Computed values

- CdBeSe2 (Pna21): r²SCAN+rVV10 shear modulus 29 GPa, Young's modulus 75 GPa
- orthorhombic PdPbSn (Cmce), (1 0 0) slab: r²SCAN surface energy 0.55 J/m2